TaPbS2 (11-20) [P63/mmc, no. 194], 8.4 Å thin film
functional: GGA-PBEsol
remark: doubtful
density of states within about 0.2 eV of the Fermi level: 0.569 states/eV per atom

CdBeSeTe [P3m1], (11-20) surface, 8.3 Å film
functional: GGA-PBE
ionization potential: 5.63 eV